First-principles data

When a film of hexagonal cobalt(0001) on magnesium oxide (100) is calculated with r2SCAN+rVV10 (remark: this method failed a lab check: work of separation), the interfacial work of separation is 0.907 J/m^2. When a film of copper(I) bromide (110) on Sr3Sn2O7(100), coincidence cell 2 is calculated with r2SCAN+rVV10, the interfacial work of separation is 0.505 J/m^2, the minimum atom–atom distance between film and substrate is 1.87 angstrom and the interfacial dipole is 2.18 eV.